Computed values

HSE predicts that the (10-10) surface of KFeMo$_{2}$O$_{8}$ [P-3m1] (14.8 Å slab) has an average nearest-neighbor distance of 1.816 angstrom, a film thickness t from the outermost nuclear positions of 13.29 angstrom and a shortest interatomic distance d$_{min}$ of 1.606 angstrom.
r²SCAN predicts that the (110) surface of YbGa [Pm-3m] (7.5 Å film) has an average nearest-neighbor distance of 3.047 angstrom, a film thickness t from the outermost nuclear positions of 5.093 angstrom and a shortest interatomic distance d$_{min}$ of 3.017 angstrom.
r²SCAN gives the (001) surface of Ti2VSi6 [C222] (19.4 Å film) an average nearest-neighbor distance of 2.519 angstrom, a film thickness t from the outermost nuclear positions of 17.36 angstrom and a shortest interatomic distance d$_{min}$ of 2.497 angstrom.
HSE gives the (100) surface of AgCd$_{2}$GaS$_{4}$ [I-42m] (11.5 Å slab) an average nearest-neighbor distance of 2.350 angstrom, a film thickness t from the outermost nuclear positions of 11.84 angstrom and a shortest interatomic distance d$_{min}$ of 2.212 angstrom.